Computed values

Q: What does r2SCAN+rVV10 give for glassy Ge7As7Te43S43 (at.%) (remark: a learned potential made the glass)?
A: The harmonic lattice specific heat CV at 500 K is 0.307 J g⁻¹ K⁻¹ and the harmonic lattice specific heat CV at 600 K is 0.310 J g⁻¹ K⁻¹.

Q: What does r2SCAN+rVV10 give for amorphous Zr44Hf37Ta19 oxide (remark: a learned potential made the glass)?
A: The harmonic lattice specific heat CV at 500 K is 0.394 J g⁻¹ K⁻¹ and the harmonic lattice specific heat CV at 600 K is 0.408 J g⁻¹ K⁻¹.

Q: What does r2SCAN+rVV10 give for glassy C72Si28 (2.176 g/cm3) (remark: a learned potential made the glass)?
A: The harmonic lattice specific heat CV at 100 K is 0.203 J g⁻¹ K⁻¹, the harmonic lattice specific heat CV at 150 K is 0.370 J g⁻¹ K⁻¹, the harmonic lattice specific heat CV at 200 K is 0.526 J g⁻¹ K⁻¹, the harmonic lattice specific heat CV at 250 K is 0.663 J g⁻¹ K⁻¹, the harmonic lattice specific heat CV at room temperature is 0.780 J g⁻¹ K⁻¹ and the harmonic lattice specific heat CV at 400 K is 0.963 J g⁻¹ K⁻¹.

Q: What does r2SCAN+rVV10 give for glassy C55Si45 (2.660 g/cm3) (remark: a learned potential made the glass; the glass is under strong stress)?
A: The harmonic lattice specific heat CV at 500 K is 1.04 J g⁻¹ K⁻¹ and the harmonic lattice specific heat CV at 600 K is 1.11 J g⁻¹ K⁻¹.

Q: What does r2SCAN+rVV10 give for amorphous Sn67Zn26W7 oxide (remark: a learned potential made the glass)?
A: The harmonic lattice specific heat CV at 500 K is 0.452 J g⁻¹ K⁻¹ and the harmonic lattice specific heat CV at 600 K is 0.467 J g⁻¹ K⁻¹.

Task: estimate the r2SCAN+rVV10 result for glassy Si0.54Y0.4B0.06O0.98N0.53 (remark: a learned potential made the glass).
Answer: harmonic lattice specific heat CV at 500 K 0.691 J g⁻¹ K⁻¹ and harmonic lattice specific heat CV at 600 K 0.729 J g⁻¹ K⁻¹

Task: estimate the r2SCAN+rVV10 result for glassy ZrO2–GeO2–TeO2 (90 mol% ZrO2, 5 mol% GeO2, 5 mol% TeO2) (remark: a learned potential made the glass).
Answer: harmonic lattice specific heat CV at 100 K 0.175 J g⁻¹ K⁻¹, harmonic lattice specific heat CV at 150 K 0.277 J g⁻¹ K⁻¹, harmonic lattice specific heat CV at 200 K 0.356 J g⁻¹ K⁻¹, harmonic lattice specific heat CV at 250 K 0.414 J g⁻¹ K⁻¹, harmonic lattice specific heat CV at room temperature 0.456 J g⁻¹ K⁻¹ and harmonic lattice specific heat CV at 400 K 0.509 J g⁻¹ K⁻¹

Task: estimate the r2SCAN+rVV10 result for glassy (SiO2)0.691(Al2O3)0.235(CaO)0.074 (remark: a learned potential made the glass).
Answer: harmonic lattice specific heat CV at 500 K 0.976 J g⁻¹ K⁻¹ and harmonic lattice specific heat CV at 600 K 1.04 J g⁻¹ K⁻¹

Q: What does r2SCAN+rVV10 give for glassy Ag8Si29S63 (at.%) (remark: a learned potential made the glass)?
A: The harmonic lattice specific heat CV at 500 K is 0.628 J g⁻¹ K⁻¹ and the harmonic lattice specific heat CV at 600 K is 0.641 J g⁻¹ K⁻¹.

Task: estimate the r2SCAN+rVV10 result for glassy (In2O3)0.709(SiO2)0.291 (remark: a learned potential made the glass).
Answer: harmonic lattice specific heat CV at 500 K 0.456 J g⁻¹ K⁻¹ and harmonic lattice specific heat CV at 600 K 0.472 J g⁻¹ K⁻¹

Task: estimate the r2SCAN+rVV10 result for amorphous Zn46Si30Ga24 oxide (remark: a learned potential made the glass).
Answer: harmonic lattice specific heat CV at 500 K 0.664 J g⁻¹ K⁻¹ and harmonic lattice specific heat CV at 600 K 0.692 J g⁻¹ K⁻¹

Task: estimate the r2SCAN+rVV10 result for glassy (SiO2)0.78(B2O3)0.159(La2O3)0.061 (remark: a learned potential made the glass).
Answer: harmonic lattice specific heat CV at 100 K 0.254 J g⁻¹ K⁻¹, harmonic lattice specific heat CV at 150 K 0.379 J g⁻¹ K⁻¹, harmonic lattice specific heat CV at 200 K 0.485 J g⁻¹ K⁻¹, harmonic lattice specific heat CV at 250 K 0.575 J g⁻¹ K⁻¹, harmonic lattice specific heat CV at room temperature 0.652 J g⁻¹ K⁻¹ and harmonic lattice specific heat CV at 400 K 0.771 J g⁻¹ K⁻¹

Task: estimate the r²SCAN result for amorphous Co61B20Ti19 (remark: a learned potential made the glass).
Answer: harmonic lattice specific heat CV at 100 K 0.232 J g⁻¹ K⁻¹, harmonic lattice specific heat CV at 150 K 0.331 J g⁻¹ K⁻¹, harmonic lattice specific heat CV at 200 K 0.391 J g⁻¹ K⁻¹, harmonic lattice specific heat CV at 250 K 0.429 J g⁻¹ K⁻¹, harmonic lattice specific heat CV at room temperature 0.454 J g⁻¹ K⁻¹ and harmonic lattice specific heat CV at 400 K 0.483 J g⁻¹ K⁻¹

Q: What does r2SCAN+rVV10 give for glassy Si23Te77 (at.%) (remark: a learned potential made the glass)?
A: The harmonic lattice specific heat CV at 100 K is 0.171 J g⁻¹ K⁻¹, the harmonic lattice specific heat CV at 150 K is 0.196 J g⁻¹ K⁻¹, the harmonic lattice specific heat CV at 200 K is 0.210 J g⁻¹ K⁻¹, the harmonic lattice specific heat CV at 250 K is 0.219 J g⁻¹ K⁻¹, the harmonic lattice specific heat CV at room temperature is 0.224 J g⁻¹ K⁻¹ and the harmonic lattice specific heat CV at 400 K is 0.230 J g⁻¹ K⁻¹.

Task: estimate the r2SCAN+rVV10 result for glassy Hf0.68Al0.17Si0.15O0.77N0.77 (remark: a learned potential made the glass).
Answer: harmonic lattice specific heat CV at 500 K 0.356 J g⁻¹ K⁻¹ and harmonic lattice specific heat CV at 600 K 0.371 J g⁻¹ K⁻¹

Task: estimate the r2SCAN+rVV10 result for amorphous Ge30Si30Se40 (remark: a learned potential made the glass).
Answer: harmonic lattice specific heat CV at 500 K 0.388 J g⁻¹ K⁻¹ and harmonic lattice specific heat CV at 600 K 0.392 J g⁻¹ K⁻¹

Task: estimate the r2SCAN+rVV10 result for amorphous Ti67W24Si9 oxide (remark: a learned potential made the glass).
Answer: harmonic lattice specific heat CV at 100 K 0.198 J g⁻¹ K⁻¹, harmonic lattice specific heat CV at 150 K 0.304 J g⁻¹ K⁻¹, harmonic lattice specific heat CV at 200 K 0.387 J g⁻¹ K⁻¹, harmonic lattice specific heat CV at 250 K 0.452 J g⁻¹ K⁻¹, harmonic lattice specific heat CV at room temperature 0.501 J g⁻¹ K⁻¹ and harmonic lattice specific heat CV at 400 K 0.568 J g⁻¹ K⁻¹

Q: What does r2SCAN+rVV10 give for glassy Ge7As7Te63S23 (at.%) (remark: a learned potential made the glass; the alloy has partly unmixed)?
A: The harmonic lattice specific heat CV at 500 K is 0.249 J g⁻¹ K⁻¹ and the harmonic lattice specific heat CV at 600 K is 0.251 J g⁻¹ K⁻¹.

Task: estimate the r²SCAN result for amorphous Fe65B26Cr9 (remark: a learned potential made the glass).
Answer: harmonic lattice specific heat CV at 100 K 0.232 J g⁻¹ K⁻¹, harmonic lattice specific heat CV at 150 K 0.338 J g⁻¹ K⁻¹, harmonic lattice specific heat CV at 200 K 0.405 J g⁻¹ K⁻¹, harmonic lattice specific heat CV at 250 K 0.449 J g⁻¹ K⁻¹, harmonic lattice specific heat CV at room temperature 0.478 J g⁻¹ K⁻¹ and harmonic lattice specific heat CV at 400 K 0.513 J g⁻¹ K⁻¹

Q: What does r2SCAN+rVV10 give for glassy (ZrO2)0.693(Al2O3)0.235(Ta2O5)0.072 (remark: a learned potential made the glass)?
A: The harmonic lattice specific heat CV at 500 K is 0.578 J g⁻¹ K⁻¹ and the harmonic lattice specific heat CV at 600 K is 0.601 J g⁻¹ K⁻¹.

Task: estimate the r2SCAN+rVV10 result for amorphous Sn45Zn40W15 oxide (remark: a learned potential made the glass).
Answer: harmonic lattice specific heat CV at 100 K 0.174 J g⁻¹ K⁻¹, harmonic lattice specific heat CV at 150 K 0.251 J g⁻¹ K⁻¹, harmonic lattice specific heat CV at 200 K 0.310 J g⁻¹ K⁻¹, harmonic lattice specific heat CV at 250 K 0.354 J g⁻¹ K⁻¹, harmonic lattice specific heat CV at room temperature 0.387 J g⁻¹ K⁻¹ and harmonic lattice specific heat CV at 400 K 0.429 J g⁻¹ K⁻¹

Task: estimate the r2SCAN+rVV10 result for glassy Ge23Te9Se68 (at.%) (remark: a learned potential made the glass).
Answer: harmonic lattice specific heat CV at 500 K 0.298 J g⁻¹ K⁻¹ and harmonic lattice specific heat CV at 600 K 0.300 J g⁻¹ K⁻¹

Task: estimate the r2SCAN+rVV10 result for glassy (TiO2)0.525(Ta2O5)0.25(SiO2)0.137(BaO)0.088 (remark: a learned potential made the glass).
Answer: harmonic lattice specific heat CV at 500 K 0.489 J g⁻¹ K⁻¹ and harmonic lattice specific heat CV at 600 K 0.509 J g⁻¹ K⁻¹

Q: What does r2SCAN+rVV10 give for glassy Si51.2N48.8 (3.1 g/cm3) (remark: a learned potential made the glass)?
A: The harmonic lattice specific heat CV at 100 K is 0.174 J g⁻¹ K⁻¹, the harmonic lattice specific heat CV at 150 K is 0.327 J g⁻¹ K⁻¹, the harmonic lattice specific heat CV at 200 K is 0.467 J g⁻¹ K⁻¹, the harmonic lattice specific heat CV at 250 K is 0.588 J g⁻¹ K⁻¹, the harmonic lattice specific heat CV at room temperature is 0.688 J g⁻¹ K⁻¹ and the harmonic lattice specific heat CV at 400 K is 0.835 J g⁻¹ K⁻¹.

Task: estimate the r2SCAN+rVV10 result for glassy (SiO2)0.671(La2O3)0.092(TiO2)0.173(B2O3)0.064 (remark: a learned potential made the glass).
Answer: harmonic lattice specific heat CV at 500 K 0.755 J g⁻¹ K⁻¹ and harmonic lattice specific heat CV at 600 K 0.799 J g⁻¹ K⁻¹

Q: What does r2SCAN+rVV10 give for 67.5HfO₂·22.5Al₂O₃·9.9La₂O₃ glass (remark: a learned potential made the glass)?
A: The harmonic lattice specific heat CV at 500 K is 0.406 J g⁻¹ K⁻¹ and the harmonic lattice specific heat CV at 600 K is 0.421 J g⁻¹ K⁻¹.

Q: What does r2SCAN+rVV10 give for glassy Te55.56Ge22.22Sb22.22 (remark: a learned potential made the glass)?
A: The harmonic lattice specific heat CV at 500 K is 0.217 J g⁻¹ K⁻¹ and the harmonic lattice specific heat CV at 600 K is 0.217 J g⁻¹ K⁻¹.

Q: What does r2SCAN+rVV10 give for glassy Si46N40H14 (2.864 g/cm3) (remark: a learned potential made the glass)?
A: The harmonic lattice specific heat CV at 100 K is 0.186 J g⁻¹ K⁻¹, the harmonic lattice specific heat CV at 150 K is 0.346 J g⁻¹ K⁻¹, the harmonic lattice specific heat CV at 200 K is 0.494 J g⁻¹ K⁻¹, the harmonic lattice specific heat CV at 250 K is 0.623 J g⁻¹ K⁻¹, the harmonic lattice specific heat CV at room temperature is 0.732 J g⁻¹ K⁻¹ and the harmonic lattice specific heat CV at 400 K is 0.895 J g⁻¹ K⁻¹.

Task: estimate the r2SCAN+rVV10 result for glassy (HfO2)0.654(La2O3)0.235(ZrO2)0.111 (remark: a learned potential made the glass).
Answer: harmonic lattice specific heat CV at 500 K 0.346 J g⁻¹ K⁻¹ and harmonic lattice specific heat CV at 600 K 0.355 J g⁻¹ K⁻¹

Task: estimate the r2SCAN+rVV10 result for glassy Ge7As31Se62 (at.%) (remark: a learned potential made the glass).
Answer: harmonic lattice specific heat CV at 100 K 0.223 J g⁻¹ K⁻¹, harmonic lattice specific heat CV at 150 K 0.267 J g⁻¹ K⁻¹, harmonic lattice specific heat CV at 200 K 0.288 J g⁻¹ K⁻¹, harmonic lattice specific heat CV at 250 K 0.299 J g⁻¹ K⁻¹, harmonic lattice specific heat CV at room temperature 0.306 J g⁻¹ K⁻¹ and harmonic lattice specific heat CV at 400 K 0.313 J g⁻¹ K⁻¹

Q: What does r2SCAN+rVV10 give for glassy S50Ge30Se20 (remark: a learned potential made the glass)?
A: The harmonic lattice specific heat CV at 100 K is 0.252 J g⁻¹ K⁻¹, the harmonic lattice specific heat CV at 150 K is 0.326 J g⁻¹ K⁻¹, the harmonic lattice specific heat CV at 200 K is 0.372 J g⁻¹ K⁻¹, the harmonic lattice specific heat CV at 250 K is 0.399 J g⁻¹ K⁻¹, the harmonic lattice specific heat CV at room temperature is 0.417 J g⁻¹ K⁻¹ and the harmonic lattice specific heat CV at 400 K is 0.436 J g⁻¹ K⁻¹.

Task: estimate the r2SCAN+rVV10 result for glassy (SiO2)0.87(Y2O3)0.13 (remark: a learned potential made the glass).
Answer: harmonic lattice specific heat CV at 100 K 0.239 J g⁻¹ K⁻¹, harmonic lattice specific heat CV at 150 K 0.367 J g⁻¹ K⁻¹, harmonic lattice specific heat CV at 200 K 0.471 J g⁻¹ K⁻¹, harmonic lattice specific heat CV at 250 K 0.557 J g⁻¹ K⁻¹, harmonic lattice specific heat CV at room temperature 0.627 J g⁻¹ K⁻¹ and harmonic lattice specific heat CV at 400 K 0.733 J g⁻¹ K⁻¹